With SOGGA, we obtain for BeCu2GeSe2S2 (space group C2) an enthalpy of mixing ΔH_mix from the I4̄2m end members BeCu₂GeS₄ and BeCu₂GeSe₄ of 3.278 meV/atom.